formula, symmetry, case, measured, functional, magnetic moment [μB/atom]
CoMnAs2, Pmn21, at 8 GPa, -, DFT-PBEsol, 0.24
LiLa4NiO8, No. 65, -, -, DFT-r2SCAN, 0.07
YNi3, No. 221, -, YNi3 (R-3m): saturation moment per atom = 0.04 μB, DFT-PBEsol, 0.07
CrFeRh4Ge2, No. 166, -, -, DFT-PBE, 0.99
Mg2FeOF4, No. 63, -, -, DFT-r2SCAN, 0.50
Ca2FeB2O6, P21/c, -, -, DFT-r2SCAN, 0.00
MnCo3PtNi3, No. 115, -, -, WC, 1.12
Rb2Co3CrF12, No. 12, -, -, DFT-r2SCAN, 0.01